Simulation summary

Q: What does TPSS give for KSbS₂ [R-3m] (remark: doubtful)?
A: The hole effective mass mh* harmonically averaged over directions is 1.408 m_e.

Task: estimate the r2SCAN result for a sheet of CrS2.
Answer: calculated band gap Eg 0.97 eV

Q: What does HSE06@PBE give for α-quartz SiO₂ [P3₁21] (under biaxial strain of +0.75% in the (0001) plane)?
A: The calculated band gap Eg is 7.63 eV.
In the lab, unstrained SiO2 (quartz, P3121) shows a band gap of 9.0 eV (approximate).

Task: estimate the PET-OMat-S (machine-learned potential) result for KNaH₄N₂ [Pm].
Answer: cell volume per atom 12.7 Å3/atom

Task: estimate the rev-vdW-DF2 result for BPS₄ [I222] (under biaxial strain of +3.6% in the (001) plane).
Answer: lowest Γ-point phonon frequency excluding acoustic modes (imaginary reported as negative) 82.92 cm^-1

Q: What does r2SCAN give for WPb2 [P6422] (on the lattice of WSn2)?
A: The Voigt–Reuss–Hill shear modulus is 72.15 GPa, the Young's modulus (Voigt–Reuss–Hill average) is 192.7 GPa, the elastic stiffness c11 is 301.2 GPa, the elastic stiffness c12 is 132.2 GPa, the elastic stiffness c13 is 140.9 GPa and the elastic stiffness c33 is 329.7 GPa.

Q: What does PBEsol give for CuZr [Cmcm] (+2% uniaxial strain along [001])?
A: The largest Zr–ligand distance in the first coordination shell is 3.320 angstrom and the mean lateral strain ε_lat is -0.650 %.

Task: estimate the MACE-MPA-0 (machine-learned potential) result for Ba3ZrSn2O9 [P-3m1].
Answer: lowest Γ-point phonon frequency excluding acoustic modes (imaginary reported as negative) 89.71 cm^-1